Calculated properties

| Crystal | Symmetry | Theory | Remark | Magnetic moment [μB per atom] |
|---|---|---|---|---|
| TlInTeO₆ | P321 | r2SCAN | - | 0.00 |
| Nb₂IrBe₂ | Immm | PBEsol | - | 0.00 |
| Mo₂Ni₃P | P6₃/mmc | r2SCAN | the magnetic order is undecided | 0.21 |
| Sc₅HfN₅ | C2/m | r2SCAN | - | 0.00 |
| Zr₂Ta₂SiB₆ | P6̄m2 | r2SCAN | - | 0.00 |
| V₃P | I4̄ | r2SCAN | - | 0.00 |
| Cr4Mn3AlB16 | P3m1 | revTPSS | - | 0.00 |
| AuCu3-type MgPd₃ | - | r2SCAN | - | 0.00 |